hydroxylated monoclinic HfO2(-111), with 2.3 terminal OH, 2.3 bridging OH and 2.3 H2O per nm², surface Hf atom (bonded to 6 O, and to O of the adsorbate; 2.0 Å below the adsorbate-free surface's top heavy atom) beside intact adsorbed acetylacetone (enol), coverage 0.76 per nm² by r²SCAN on r²SCAN+rVV10 geometries (remark: at best metastable, as a reacted form is lower) → Q_Bader of Hf (ground state) 2.68 e, Bader charge on core-ionised Hf, counting the hole's positive charge 2.84 e